Simulation summary

formula; system; theory; remark; log10 of the forward rate constant in s⁻¹ at 200 °C; log10 of the forward rate constant in s⁻¹ at 300 °C; log10 of the forward rate constant in s⁻¹ at 400 °C; base-10 logarithm of the per-site reverse rate constant in s⁻¹ at 300 °C and unit coverages
the reaction MoO2F* → MoO2* + F* on Mo(111); -; harmonic transition-state theory on optB88-vdW//rev-vdW-DF2; "the same calculation in rev-vdW-DF2 missed its lab check on barriers; the saddle has no imaginary mode on a rigid slab"; 10.5; 10.9; 11.3; 11.7
the reaction RhO(chd)* → Rh(chd)* + O* on Rh(111); chd: 1,3-cyclohexadiene; harmonic transition-state theory on RPBE//rev-vdW-DF2; -; 12.8; 12.8; 12.8; 8.9